Computed values

amorphous SiO2 with 4.1 OH groups/nm², Si atom (in C2H7O2Si; bonded to 2 O and C, and to O of the surface) of the adsorbed product of the step O-SiMe(OMe)2* + H2O → O-SiMe(OH)(OMe)* + MeOH (earlier: SiMe(OMe)3 binds at O-H and loses OMe as MeOH), at a coverage of 0.69/nm² / HSE06 ΔSCF on r2SCAN+rVV10 geometries (remark: not checked against measurements; one small patch, and a learned potential made the glass; the surface is metastable, as it has a lower form; the product may have lower forms) / core-level Si 2p3/2 binding-energy shift (relative to Si bonded to 3 O and C in gaseous SiMe(OMe)3) 0.53 eV
bare monoclinic-phase HfO2 (001) substrate, Si atom (bonded to N and 3 C; Si-N 1.75 Å, Si-C 1.86 to 1.88 Å) of intact adsorbed SiMe3(NHSiMe3), at a coverage of 0.95/nm² / r2SCAN ΔSCF on r2SCAN+rVV10 geometries (remark: not checked against measurements; the surface is metastable, as it has a lower form; at best metastable, as a reacted form is lower; a bond of the surface opens) / Si 2p3/2 core-level binding energy shift relative to Si bonded to N and 3 C in SiMe3(NHSiMe3) vapor -0.07 eV / initial-state part of the Si 2p3/2 shift (relative to Si bonded to N and 3 C in gaseous SiMe3(NHSiMe3)) 0.85 eV / final-state (screening) part of the Si 2p3/2 shift (relative to Si bonded to N and 3 C in gaseous SiMe3(NHSiMe3)) -0.92 eV
β-Si3N4 (0001) surface without adsorbates, Si atom (bonded to 3 H and N; one of 3 alike) of intact adsorbed trisilylamine, at a coverage of 0.67/nm² / r2SCAN ΔSCF on r2SCAN+rVV10 geometries (remark: not checked against measurements; the surface is metastable, as it has a lower form; at best metastable, as a reacted form is lower) / Si 2p3/2 CLS (reference: Si bonded to 3 H and N in SiH3(NSi2H6) gas) 0.55 eV / Si 2p3/2 initial-state shift with respect to Si bound to 3 H and N in the gas-phase SiH3(NSi2H6) molecule 2.27 eV / screening contribution to the Si 2p3/2 CLS relative to gas-phase SiH3(NSi2H6) (Si bonded to 3 H and N) -1.72 eV